DFT results

At the DFT-HSE06 level, Ca_Cd in Cu2CdSiS4 (Pmn2_1) (1-in-4 replacement) shows a calculated max. energy gap near EF of 2.458 eV and a calculated ε(lowest unoccupied) − ε(highest occupied) of 2.458 eV. Measurements on undoped Cu2CdSiS4 (wurtz-stannite, Pmn21) find a band gap of 2.45 eV (300 K, indirect).
At the SevenNet-l3i5 (machine-learned potential) level, NbCo2B2 (Cmc2_1) shows a minimum optical phonon frequency ω_min at the Γ point (imaginary modes negative) of 144.9 cm^-1.
At the PET-OMAD-S (machine-learned potential) level, Pd3Se4 (C2/m) shows a volume per atom of 19 Å3/atom.
At the r2SCAN-L level, neutral V_Zn in Ni5ZnAl2 (Cmmm) (32-site supercell) shows a N(E) within ~0.4 eV of EF of 0.631 states/eV per atom.
At the DFT-PBEsol level, body-centered cubic strontium shows a calculated band-gap energy of 0.0 eV. In experiments on Sr (phase not stated), the band gap is 0 eV (metallic, no gap).
According to DFT-HSE06, Sc_Hf in Hf4Co7Ge6 (Im-3m) (1-in-8 replacement) has a N(E) within ~0.4 eV of EF of 0.382 states/eV per atom.
At the DFT-PBEsol level, the (110) surface of Cs2KInCl6 (Fm-3m) (15.4 Å film) shows a surface energy σ of 0.1 J/m².
According to SevenNet-l3i5 (machine-learned potential), Mg8Au3Bi2 (Cmmm) has a volume per atom of 24 Å3/atom.
At the DFT-PBEsol level, the (11-20) surface of MgS2 (R-3m) (3.9 Å film) shows a calculated direct gap Eg,dir of 1.976 eV.
At the DFT-r2SCAN level, the (11-20) surface of α-Fe2O3 (R-3c) (9.4 Å film) shows a surface energy σ of 1.8 J/m². In the lab, Fe2O3 (R-3c) shows a mean surface energy of 1.357 J/m².
At the rMS-RPBEl level, Cs2IrCl4Br2 (I4/mmm) shows a N(E) within ~0.2 eV of EF of 0.790 states/eV per atom, a spin polarization ratio near the Fermi energy of -89.80 % and a largest local magnetic moment (spin contribution) of 0.622 μ_B.
According to r2SCAN+SOC, Ba8Sb5Te (I-4) has a N(E) within ~0.4 eV of EF of 0.655 states/eV per atom.
At the DFT (LDA) level, neutral In_Sb in InAl3As3Sb (Amm2) (32-atom cell, chemical potentials of the pure elements) (remark: doubtful: it includes the strain energy of another functional's geometry) shows an E_form of 2.1 eV.
According to r2SCAN+rVV10, a neutral Zn vacancy (next to 2 Ta and 10 Zn) in TaZn7 (Fm-3m) (32-atom cell) has a N(E) within ~0.4 eV of EF of 0.342 states/eV per atom.
At the DFT-HSE06 level, neutral V_Ta (site 2 of 5) in Ta11Nb (C2/m) (36-site supercell) shows a N(E) within ~0.4 eV of EF of 1.030 states/eV per atom.
According to r2SCAN+rVV10, neutral O_i in YGaI4 (C2/m) (36-atom cell, chemical potentials of the pure elements) has an E_form of -1.9 eV.